DFT results

* Pd3Pt3CoAl2 [Cm]: SOGGA (remark: doubtful: it includes the strain energy of another functional's geometry) energy of mixing from Pd6CoAl2 and Pt6CoAl2 in the Fmmm structure -4.976 meV/atom
* AlAu₁₄Mg [P4/mmm], neutral magnesium-on-gold antisite defect (site 4 of 5), 32-atom supercell: DFT (PBEsol) density of states within about 0.4 eV of the Fermi level 0.305 states/eV per atom
* (110) ordered TiIn₀.₈Ga₀.₂ surface [P4/mmm], 8.3 Å slab: DFT (PBEsol) surface energy 1.5 J/m2
* ordered Hf₀.₂₅Zr₀.₇₅O₂ [Cm], neutral missing zirconium atom (site 3 of 3), 36-atom supercell: HISS theoretical gap between filled and empty levels 2.555 eV, net spin moment of the cell 4 μB, largest spin moment on one atom 0.949 μB
* (101̄0) InPdPtLa surface [P6₃mc], 8.0 Å slab: r2SCAN meta-GGA work function 3.4 eV
* ordered CdS₀.₂₅Se₀.₇₅ [P3m1], mercury incorporated on the cadmium sublattice (site 3 of 8), substituted fraction x = 1/24: vdW-DF-cx theoretical widest gap near the Fermi level 0.596 eV, theoretical gap between filled and empty levels 0.596 eV
* La2ScRh4P3 [P-4m2]: GAM density of states within about 0.4 eV of the Fermi level 0.651 states/eV per atom
* AuYbSb, thin (101̄0)-oriented layer, ca. 8 Å thick, outermost gold exchanged for palladium: DFT (PBEsol) mean distance to the nearest neighbour 2.754 Å, height between the outermost atoms 6.803 Å, distance from a replaced site to the nearest atom of the rest of the film 2.569 Å
* (010) ordered GaP₀.₅As₀.₅ surface [P2₁/m], 9.8 Å slab: HSE12 electron affinity 3.9 eV
* InCu₄Dy [F4̄3m], yttrium incorporated on the dysprosium sublattice, substituted fraction x = 1/4: r2SCAN meta-GGA density of states within about 0.4 eV of the Fermi level 0.633 states/eV per atom, spin polarisation near the Fermi level -61.39 %, net spin moment of the cell 14.64 μB, largest spin moment on one atom 4.741 μB
* CuPN2 [I-42d], Co substituting for P, 1 in 8: r2SCAN meta-GGA lattice constant a 4.454 Å, lattice constant c 7.816 Å, mean distance from the doped site to its 4 nearest neighbours 1.830 Å, change in volume per atom 1.337 %
* ZrSrN₂ [Imma]: optB86b-vdW density of states within about 0.4 eV of the Fermi level 0.222 states/eV per atom